Simulation summary

DFT-PBEsol gives MoZrNb2O8 (Pmm2, #25) (-3% strain applied along the [010] axis) a longest distance from O to its first shell of neighbours of 2.637 Å and a mean transverse strain of 0.946 %.